With AM05, we obtain for AlGa3N3As [Cm] (remark: doubtful: it includes the strain energy of another functional's geometry) a mixing energy relative to Ga4N3As and Al4N3As in the Cm structure of -5.262 meV/atom.